Computed values

compound & system & method & remark & standard Gibbs energy change (ΔG°, 25 °C) [kJ/mol] \\
\hline
aqueous conversion of [RuO(H2O)5]²⁺ (octahedral, triplet) to [Ru(OH)2(H2O)4]²⁺ (octahedral, singlet) & reaction balanced with liquid water & ωB97M-V/SMD//B3LYP-D4 with no outer waters & not checked against measurements & 20.2 \\
aqueous conversion of [TeCl3(OH)(H2O)] (distorted square pyramidal, singlet) to [TeCl3(OH)(H2O)2] (octahedral, singlet) & reaction balanced with liquid water & r²SCAN-D4/SMD//B3LYP-D4 with no outer waters & not checked against measurements & 8.5 \\
the aqueous conversion of C6H8NO6⁻ (singlet, protonated at amine N and carboxyl O) to C6H8NO6⁻ (singlet, closed by a hydrogen bond from an acidic OH to another of its oxygens, protonated at amine N and carboxyl O) & ligand, in any protonation state: nitrilotriacetate & ωB97M-V/SMD//B3LYP-D4 with no outer waters & not checked against measurements & 6.0 \\
aqueous conversion of [Ni(C10H12N2O8)(H2O)]²⁻ (octahedral, triplet, ligand bound by 2 amine N and 3 carboxyl O) to [Ni(C10H12N2O8)]²⁻ (octahedral, triplet, ligand bound by 2 amine N and 4 carboxyl O) & balanced by liquid water; ligand, in any protonation state: ethylenediaminetetraacetate & ωB97M-V/SMD//B3LYP-D4 with no outer waters & not checked against measurements; a species may have a lower form & -16.5 \\
the aqueous conversion of [MoO2F(OH)(H2O)2] (distorted octahedral, singlet) to [MoO2F(OH)(H2O)] (trigonal bipyramidal, singlet) & balanced by liquid water & ωB97M-V/SMD//B3LYP-D4 with no outer waters & not checked against measurements & 7.9 \\
the aqueous conversion of [InF2(H2O)4]⁺ (octahedral, singlet) to [InF2(H2O)5]⁺ (pentagonal bipyramidal, singlet) & balanced by liquid water & LC-ωPBE-D3(BJ)/SMD//B3LYP-D4 with no outer waters & not checked against measurements; a structure keeps a stray imaginary mode & 24.4 \\
aqueous conversion of [SiO(OH)3]⁻ (tetrahedral, singlet) to [Si(OH)5]⁻ (trigonal bipyramidal, singlet) & reaction balanced with liquid water & PBE0-D3(BJ)/SMD//B3LYP-D4 with no outer waters & not checked against measurements & 18.6 \\
the aqueous conversion of [VCl2(OH)(H2O)3]⁺ (octahedral, doublet) to [VCl2(OH)(H2O)2]⁺ (trigonal bipyramidal, doublet) & balanced by liquid water & LC-ωPBE-D3(BJ)/SMD//B3LYP-D4 with no outer waters & not checked against measurements & 22.3 \\
aqueous conversion of [Zn(C2H4NO2)(H2O)4]⁺ (octahedral, singlet, ligand bound by 1 O on N and 1 carbonyl O, protonated at amide N) to [Zn(C2H4NO2)(H2O)3]⁺ (trigonal bipyramidal, singlet, ligand bound by 1 O on N and 1 carbonyl O, protonated at amide N) & balanced by liquid water; ligand, in any protonation state: acetohydroxamate & PBE0-D3(BJ)/SMD//B3LYP-D4 with no outer waters & not checked against measurements & 1.3 \\
aqueous conversion of [Zn(C6H4O2)(OH)(H2O)]⁻ (distorted tetrahedral, singlet, ligand bound by 2 phenolic O) to [Zn(C6H4O2)(OH)]⁻ (trigonal planar, singlet, ligand bound by 2 phenolic O) & balanced by liquid water; ligand, in any protonation state: catecholate & ωB97M-V/SMD//B3LYP-D4 with no outer waters & not checked against measurements & 12.4 \\
aqueous conversion of [Co(C3H5O3)(H2O)5]⁺ (octahedral, quartet, ligand bound by 1 carboxyl O, protonated at alcohol O) to [Co(C3H5O3)(H2O)4]⁺ (octahedral, quartet, ligand bound by 1 alcohol OH and 1 carboxyl O, protonated at coordinated alcohol O) & balanced by liquid water; ligand, in any protonation state: L-lactate & ωB97M-V/SMD//B3LYP-D4 with 12 explicit outer waters and a learned potential's vibrations & not checked against measurements; unsure by about 10 kJ/mol & 3.0 \\
aqueous conversion of [Zn(CHN4)(H2O)5]⁺ (octahedral, singlet, ligand bound by 1 ring N) to [Zn(CHN4)(H2O)4]⁺ (trigonal bipyramidal, singlet, ligand bound by 1 ring N) & balanced by liquid water; ligand, in any protonation state: tetrazolate & PBE0-D3(BJ)/SMD//B3LYP-D4 with no outer waters & not checked against measurements & -0.5 \\
the aqueous conversion of [Al(C2H6O7P2)(H2O)5]⁺ (octahedral, singlet, ligand bound by 1 phosphoryl O, protonated at alcohol O and phosphoryl O ×2) to [Al(C2H6O7P2)(H2O)4]⁺ (octahedral, singlet, ligand bound by 2 phosphoryl O, protonated at alcohol O and phosphoryl O ×2) & balanced by liquid water; ligand, in any protonation state: 1-hydroxyethane-1,1-diphosphonate & ωB97M-V/SMD//B3LYP-D4 with no outer waters & not checked against measurements & -17.1 \\
aqueous conversion of C4H3O4⁻ (singlet, protonated at carboxyl O) to C4H3O4⁻ (singlet, closed by a hydrogen bond from an acidic OH to another of its oxygens, protonated at carboxyl O) & ligand, in any protonation state: maleate & LC-ωPBE-D3(BJ)/SMD//B3LYP-D4 with no outer waters & not checked against measurements & -25.5 \\
the aqueous conversion of [B(C2O4)(OH)(H2O)] (tetrahedral, singlet, ligand bound by 2 carboxyl O) to [B(C2HO4)(OH)2(H2O)] (tetrahedral, singlet, ligand bound by 1 carboxyl O, protonated at carboxyl O) & balanced by liquid water; ligand, in any protonation state: oxalate & PBE0-D3(BJ)/SMD//B3LYP-D4 with no outer waters & not checked against measurements & 33.6 \\
aqueous conversion of [Ga(C4H4O4)(H2O)5]⁺ (octahedral, singlet, ligand bound by 1 carboxyl O) to [Ga(C4H5O4)(OH)(H2O)3]⁺ (octahedral, singlet, ligand bound by 2 carboxyl O, protonated at carboxyl O) & balanced by liquid water; ligand, in any protonation state: succinate & ωB97M-V/SMD//B3LYP-D4 with no outer waters & not checked against measurements & -9.6 \\
the aqueous conversion of [Hf(HPO4)(OH)3(H2O)2]⁻ (distorted octahedral, singlet, ligand bound by 1 phosphoryl O, protonated at phosphoryl O) to [Hf(HPO4)(OH)3(H2O)]⁻ (octahedral, singlet, ligand bound by 2 phosphoryl O, protonated at phosphoryl O) & balanced by liquid water; ligand, in any protonation state: phosphate & r²SCAN-D4/SMD//B3LYP-D4 with no outer waters & not checked against measurements & 8.8 \\
aqueous conversion of [RuF3(H2O)3]⁺ (octahedral, triplet) to [RuF3(H2O)4]⁺ (capped octahedral, singlet) & reaction balanced with liquid water & r²SCAN-D4/SMD//B3LYP-D4 with no outer waters & not checked against measurements & 100.5 \\
the aqueous conversion of [In(C6H4N3)(H2O)6]²⁺ (pentagonal bipyramidal, singlet, ligand bound by 1 ring N) to [In(C6H5N3)(OH)(H2O)4]²⁺ (octahedral, singlet, ligand bound by 1 ring N, protonated at ring N) & balanced by liquid water; ligand, in any protonation state: benzotriazole & LC-ωPBE-D3(BJ)/SMD//B3LYP-D4 with no outer waters & not checked against measurements & -32.1 \\
the aqueous conversion of [CrO2(O2)(OH)]⁻ (roughly trigonal bipyramidal, singlet, ligand bound by 2 O) to [CrO3(HO2)]⁻ (tetrahedral, singlet, ligand bound by 1 O, protonated at O) & balanced by liquid water; ligand, in any protonation state: peroxide & ωB97M-V/SMD//B3LYP-D4 with no outer waters & not checked against measurements & 9.8 \\
the aqueous conversion of [Hf(C2O4)(OH)4]²⁻ (distorted octahedral, singlet, ligand bound by 2 carboxyl O) to [Hf(C2O4)(OH)4(H2O)]²⁻ (pentagonal bipyramidal, singlet, ligand bound by 2 carboxyl O) & balanced by liquid water; ligand, in any protonation state: oxalate & LC-ωPBE-D3(BJ)/SMD//B3LYP-D4 with no outer waters & not checked against measurements & 30.0 \\
aqueous conversion of [MoF2(OH)4]²⁻ (octahedral, triplet) to [MoOF2(OH)2]²⁻ (trigonal bipyramidal, singlet) & reaction balanced with liquid water & LC-ωPBE-D3(BJ)/SMD//B3LYP-D4 with no outer waters & not checked against measurements & 49.8 \\
aqueous conversion of [Hf(C2H5O7P2)(OH)(H2O)3] (pentagonal bipyramidal, singlet, ligand bound by 3 phosphoryl O, protonated at alcohol O and phosphoryl O) to [Hf(C2H5O7P2)(OH)(H2O)4] (dodecahedral, singlet, ligand bound by 3 phosphoryl O, protonated at alcohol O and phosphoryl O) & balanced by liquid water; ligand, in any protonation state: 1-hydroxyethane-1,1-diphosphonate & r²SCAN-D4/SMD//B3LYP-D4 with no outer waters & not checked against measurements & 3.6 \\
the aqueous conversion of [LaF(OH)(H2O)6]⁺ (distorted dodecahedral, singlet) to [LaF(OH)(H2O)4]⁺ (octahedral, singlet) & balanced by liquid water & PBE0-D3(BJ)/SMD//B3LYP-D4 with no outer waters & not checked against measurements & -14.8 \\